r2SCAN predicts that a (100)-oriented surface of TiWO₄ (I4̄m2) (5.8 Å film) has a N(E) within ~0.2 eV of EF of 0.464 states/eV per atom.
LDA predicts that an As dopant on a Se site (site 3 of 3) in MoWSSe₃ (P3m1) (1 in 12) (remark: doubtful: it includes the strain energy of another functional's geometry) has a substitution energy E_sub of 1.47 eV.